With HSE06, we obtain for FrRbK2Br2Cl2 (P2/m, #10) a mixing enthalpy with respect to P2/m FrRbK2Cl4 and P2/m FrRbK2Br4 of 4.509 meV/atom.